Calculated properties

gas-phase reaction Ru(cyclo[CHCHCHCHN])(EtCp) + Si(CH3)(OSiH3)3 → Ru(cyclo[CHCHCHCHN])(CH3) + Si(OSiH3)3(cyclo[C(CH2CH3)CHCHCHCH]), second reactant: a molecular model of a methyl; surface modeled: a low-k organosilicate by ωB97M-V//ωB97X-D3(BJ) => κ_Eckart (highest TS, 100 °C) 1, κ_Eckart (highest TS, 200 °C) 1, κ_Eckart (highest TS, 300 °C) 1, κ_Eckart (highest TS, 400 °C) 1
bare monoclinic ZrO2(-111), C atom (bonded to 2 C and F, and to Zr of the surface) of intact adsorbed hexafluorobutadiene, coverage 0.75 per nm² by r2SCAN ΔSCF on r2SCAN+rVV10 geometries (remark: its lab check passed, but had no case like this; at best metastable, as a reacted form is lower) => EB(C 1s) (adsorbate-free surface E_vac = 0, calibrated to one experimental line) 291.03 eV
4H-silicon carbide, boron–magnesium complex (B_Si–Mg_Si), in its lowest form at each charge by DD-r2SCAN (remark: the spin is unsure; not checked against measurements) => relaxation volume of the defect with charge 0 0.9 Å^3, strain derivative of the formation energy in charge state 0 under tensile biaxial strain in the (001) plane -34 meV/%, lowest slope of formation energy vs. tensile strain among defect orientations, uniaxial stress along [100], charge 0 -28 meV/%, rate of change of the formation energy with uniaxial-stress tensile strain along [100], q = 0, highest value over orientations 8 meV/%
cubic boron nitride, carbon–vacancy complex (C_B–Vac_B), charge 0, spin 1, about Cs symmetry, nucleus: C with 4 N at 1.40 to 1.53 Å, part of the defect, 4.04 Å from the atom with the most spin by r2SCAN on HSE06 geometries (remark: in a test radical the isotropic part was over 25% off the all-electron value) => A_iso(¹³C) -0.31 MHz, ¹³C anisotropic hyperfine parameter b (A∥ = a + 2b) 0.38 MHz